DFT results

gas-phase reaction Rh(Me-amd)(C2H4)2 → Rh(Me-amd)(C2H4) + C2H4, Me-amd: N,N'-dimethylacetamidinato
functional: a collision-limit estimate on ωB97M-V//PBE0-D3(BJ)
remark: not checked against measurements
log₁₀ of the upper-bound high-pressure-limit rate coefficient in s⁻¹ at 200 °C: 2.3
log₁₀ of the upper-bound high-pressure-limit rate coefficient in s⁻¹ at 300 °C: 5.1
log₁₀ of the upper-bound high-pressure-limit rate coefficient in s⁻¹ at 400 °C: 7.1

amorphous 10:1:1 indium-gallium-zinc oxide, O atom (bonded to 3 In; 3.07 Å from the defect) at an O vacancy holding one H (charge +1; as H on metal; the missing O was bonded to 3 In; nearest metals In at 2.1 Å, In at 2.2 Å, In at 2.3 Å, In at 3.5 Å and In at 3.8 Å)
functional: HSE06 on r2SCAN geometries
remark: such values missed their lab check; a learned potential made the glass
¹⁷O quadrupolar coupling constant C_Q: 6.60 MHz